{"compound": "isolated neutral Li–In atom pair", "system": "lowest electronic state found, relative to the separated-atom limit", "method": "scalar-relativistic CCSD(T)", "remark": "not checked against measurements", "energy relative to the separated atoms at R = 0.8 Å [eV]": 79.47, "energy relative to the separated atoms at R = 0.9 Å [eV]": 50.67, "energy relative to the separated atoms at R = 1 Å [eV]": 33.00, "energy relative to the separated atoms at R = 1.1 Å [eV]": 22.03, "energy relative to the separated atoms at R = 1.2 Å [eV]": 15.08, "energy relative to the separated atoms at R = 1.3 Å [eV]": 10.51}
{"compound": "isolated neutral Ne–Hg atom pair", "system": "lowest electronic state found, relative to the separated-atom limit", "method": "scalar-relativistic Hartree-Fock", "remark": "not checked against measurements", "energy relative to the separated atoms at R = 1.2 Å [eV]": 44.53, "energy relative to the separated atoms at R = 1.3 Å [eV]": 29.56, "energy relative to the separated atoms at R = 1.4 Å [eV]": 19.57, "energy relative to the separated atoms at R = 1.5 Å [eV]": 13.12, "energy relative to the separated atoms at R = 1.6 Å [eV]": 8.923, "energy relative to the separated atoms at R = 1.8 Å [eV]": 4.322}
{"compound": "isolated neutral F–Zn atom pair", "system": "lowest electronic state found, relative to the separated-atom limit", "method": "scalar-relativistic Hartree-Fock", "remark": "not checked against measurements", "energy relative to the separated atoms at R = 0.15 Å [eV]": 9157.4, "energy relative to the separated atoms at R = 0.2 Å [eV]": 5200.7, "energy relative to the separated atoms at R = 0.25 Å [eV]": 3274.9, "energy relative to the separated atoms at R = 0.3 Å [eV]": 2213.2, "energy relative to the separated atoms at R = 0.35 Å [eV]": 1491.9, "energy relative to the separated atoms at R = 0.4 Å [eV]": 1022.2}
{"compound": "isolated neutral Be–La atom pair", "system": "lowest electronic state found, relative to the separated-atom limit", "method": "scalar-relativistic r²SCAN", "remark": "not checked against measurements; r2SCAN's free La atom has a configuration that isn't the lowest in CCSD(T)", "energy relative to the separated atoms at R = 0.7 Å [eV]": 180.5, "energy relative to the separated atoms at R = 0.8 Å [eV]": 116.1, "energy relative to the separated atoms at R = 0.9 Å [eV]": 77.46, "energy relative to the separated atoms at R = 1 Å [eV]": 52.29, "energy relative to the separated atoms at R = 1.1 Å [eV]": 35.04, "energy relative to the separated atoms at R = 1.2 Å [eV]": 23.19}
{"compound": "isolated neutral Ba–Lu atom pair", "system": "lowest electronic state found, relative to the separated-atom limit", "method": "scalar-relativistic ωB97M-V", "remark": "not checked against measurements", "energy relative to the separated atoms at R = 2.6 Å [eV]": 0.804, "energy relative to the separated atoms at R = 2.8 Å [eV]": 0.298}
{"compound": "an isolated pair of neutral Mo and Ta atoms", "system": "lowest electronic state found, relative to the separate atoms", "method": "scalar-relativistic CCSD(T)", "remark": "not checked against measurements; lacks spin-orbit coupling, which matters here", "energy relative to the separated atoms at R = 1.2 Å [eV]": 73.77, "energy relative to the separated atoms at R = 1.3 Å [eV]": 42.13, "energy relative to the separated atoms at R = 1.8 Å [eV]": -2.176}
{"compound": "isolated neutral Cr–Sb atom pair", "system": "lowest electronic state found, relative to the separated-atom limit", "method": "scalar-relativistic LDA", "remark": "not checked against measurements", "energy relative to the separated atoms at R = 0.3 Å [eV]": 7839.6, "energy relative to the separated atoms at R = 0.35 Å [eV]": 5285.1, "energy relative to the separated atoms at R = 0.4 Å [eV]": 3701.6, "energy relative to the separated atoms at R = 0.45 Å [eV]": 2680.7, "energy relative to the separated atoms at R = 0.5 Å [eV]": 1971.7, "energy relative to the separated atoms at R = 0.6 Å [eV]": 1065.1}
{"compound": "isolated neutral Mn–Pb atom pair", "system": "lowest electronic state found, relative to the separated-atom limit", "method": "scalar-relativistic ωB97M-V", "remark": "not checked against measurements; lacks spin-orbit coupling, which matters here", "energy relative to the separated atoms at R = 1 Å [eV]": 192.6, "energy relative to the separated atoms at R = 1.1 Å [eV]": 127.6, "energy relative to the separated atoms at R = 1.2 Å [eV]": 85.57, "energy relative to the separated atoms at R = 1.3 Å [eV]": 57.26, "energy relative to the separated atoms at R = 1.4 Å [eV]": 38.14, "energy relative to the separated atoms at R = 1.5 Å [eV]": 25.42}
{"compound": "isolated neutral Ar–Re atom pair", "system": "lowest electronic state found, relative to the separated-atom limit", "method": "scalar-relativistic CCSD(T)", "remark": "not checked against measurements; lacks spin-orbit coupling, which matters here", "energy relative to the separated atoms at R = 2.8 Å [eV]": 0.418, "energy relative to the separated atoms at R = 3 Å [eV]": 0.237, "energy relative to the separated atoms at R = 3.25 Å [eV]": 0.104, "energy relative to the separated atoms at R = 3.5 Å [eV]": 0.035}
{"compound": "isolated neutral Os–Pb atom pair", "system": "lowest electronic state found, relative to the separated-atom limit", "method": "scalar-relativistic CCSD(T)", "remark": "not checked against measurements; lacks spin-orbit coupling, which matters here", "energy relative to the separated atoms at R = 2 Å [eV]": 1.958, "energy relative to the separated atoms at R = 2.2 Å [eV]": -1.423}
{"compound": "an isolated pair of neutral La atoms", "system": "lowest electronic state found, relative to the separate atoms", "method": "scalar-relativistic PBE0", "remark": "not checked against measurements", "energy relative to the separated atoms at R = 2.4 Å [eV]": -2.071, "energy relative to the separated atoms at R = 2.6 Å [eV]": -2.471}
{"compound": "isolated neutral Zn–Hg atom pair", "system": "lowest electronic state found, relative to the separated-atom limit", "method": "scalar-relativistic Hartree-Fock", "remark": "not checked against measurements", "energy relative to the separated atoms at R = 1.4 Å [eV]": 35.99, "energy relative to the separated atoms at R = 1.5 Å [eV]": 24.01, "energy relative to the separated atoms at R = 1.6 Å [eV]": 16.29, "energy relative to the separated atoms at R = 1.8 Å [eV]": 7.709, "energy relative to the separated atoms at R = 2 Å [eV]": 3.845, "energy relative to the separated atoms at R = 2.2 Å [eV]": 2.060}